Computed values

According to r2SCAN, Ba4I5Cl3 (No. 6) has a Debye temperature from elastic wave velocities of 149.9 K.